tetragonal TiCuAg2S4 (space group I-42m), neutral Ti vacancy defect (Vac_Ti), supercell size: 40 atoms | DFT-HSE06 (remark: doubtful: the average over energy may be far from the value at the Fermi level itself, and can even change the other way) | density of states within about 0.4 eV of the Fermi level 0.436 states/eV per atom
rhombohedral Hf6O (space group R-3), neutral interstitial H (H_i), supercell size: 28 atoms | vdW-DF-cx | density of states within about 0.4 eV of the Fermi level 0.623 states/eV per atom
cubic Cu3PSe4 (space group P-43m), As on the Se site (As_Se), on 1 of 16 sublattice sites | DFT-r2SCAN | density of states within about 0.4 eV of the Fermi level 0.377 states/eV per atom
cubic Pt3Co (space group Pm-3m), Zn on the Co site (Zn_Co), on 1 of 8 sublattice sites | SOGGA | density of states within about 0.4 eV of the Fermi level 1.295 states/eV per atom | spin polarisation near the Fermi level -42.31 % | largest spin moment on one atom 2.000 μB
Nb2MnPd (space group P4/mmm), Pt substituting for Pd, 1 in 8 | BEEF-vdW | density of states within about 0.4 eV of the Fermi level 0.865 states/eV per atom
trigonal Al2NbTi3C2 (space group P3m1) | optB88-vdW | density of states within about 0.4 eV of the Fermi level 0.403 states/eV per atom
rhombohedral NbZr6C7 (space group R-3m), Mn on the Zr site (Mn_Zr) (site 1 of 3), on 1 of 18 sublattice sites | DFT-PBEsol | density of states within about 0.4 eV of the Fermi level 0.240 states/eV per atom | spin polarisation near the Fermi level 2.59 % | net spin moment of the cell 2.597 μB | largest spin moment on one atom 2.439 μB
ScPt2Ga7 (space group I4/mmm) | DFT-r2SCAN | density of states within about 0.4 eV of the Fermi level 0.257 states/eV per atom
monoclinic SnAu3Ag (space group Cm) | WC | density of states within about 0.4 eV of the Fermi level 0.285 states/eV per atom
tetragonal Pd3Ge (space group I4/mcm), neutral Pd vacancy defect (Vac_Pd) (12-fold site), supercell size: 32 atoms | DFT-PBEsol | density of states within about 0.4 eV of the Fermi level 0.350 states/eV per atom
hexagonal TiHfN2 (space group P6_3/mmc), neutral interstitial N (N_i), supercell size: 32 atoms | MS-PBEl | density of states within about 0.4 eV of the Fermi level 0.166 states/eV per atom
cubic Rh2Pu (space group Fd-3m) | MS-PBEl | density of states within about 0.4 eV of the Fermi level 2.119 states/eV per atom | spin polarisation near the Fermi level 77.95 % | largest spin moment on one atom 5.088 μB
W5MoIr5Cu (space group Pm) | DFT-HSE06 | density of states within about 0.4 eV of the Fermi level 0.450 states/eV per atom
MgHf4InN2 (space group P-6m2) | DFT (LDA) | density of states within about 0.4 eV of the Fermi level 0.439 states/eV per atom
rhombohedral OsCdF6 (space group R-3), neutral F vacancy defect (Vac_F), supercell size: 32 atoms | DFT-r2SCAN (remark: doubtful: the cells may differ in a second way, such as a distortion that only some of them made, so their differences needn't come from the stated change) | density of states within about 0.4 eV of the Fermi level 0.125 states/eV per atom
Y6ZnTe3S2 (space group C2/m) | DFT-r2SCAN | density of states within about 0.4 eV of the Fermi level 0.392 states/eV per atom
RuCo7Si8 (space group R3), neutral Si vacancy (site 4 of 4), 32-atom cell | OFR2 | density of states within about 0.4 eV of the Fermi level 0.478 states/eV per atom | spin polarisation near the Fermi level -36.50 % | net spin moment of the cell 6.246 μB | largest spin moment on one atom 0.692 μB
monoclinic Mo10Si5P (space group C2), neutral Si vacancy defect (Vac_Si) (next to 8 Mo and 2 P), supercell size: 32 atoms | DFT-HSE06 | density of states within about 0.4 eV of the Fermi level 0.497 states/eV per atom
D024 TiPt3 (space group P63/mmc) | MS-B86bl | density of states within about 0.4 eV of the Fermi level 0.493 states/eV per atom
orthorhombic Mo3W4Ta (space group Pmmm), Cr on the Mo site (Cr_Mo) (site 1 of 2), on 1 of 12 sublattice sites | DFT-HSE06 | density of states within about 0.4 eV of the Fermi level 0.341 states/eV per atom
rhombohedral Co3MoSi4 (space group R3), Ga on the Si site (Ga_Si) (next to 6 Co, 1 Mo and 6 Si), on 1 of 16 sublattice sites | DFT-PBEsol | density of states within about 0.4 eV of the Fermi level 0.766 states/eV per atom
monoclinic Al2Pt7Ca3 (space group C2/m), neutral Al-on-Ca antisite defect (Al_Ca) (20-fold site), supercell size: 36 atoms | DFT-PBEsol | density of states within about 0.4 eV of the Fermi level 0.405 states/eV per atom
hexagonal Ni3Ru7 (space group P-6m2) | TASK | density of states within about 0.4 eV of the Fermi level 0.999 states/eV per atom | spin polarisation near the Fermi level -30.90 % | largest spin moment on one atom 0.820 μB
orthorhombic CuBa2Ge3 (space group Fmmm) | HLE17 | density of states within about 0.4 eV of the Fermi level 0.293 states/eV per atom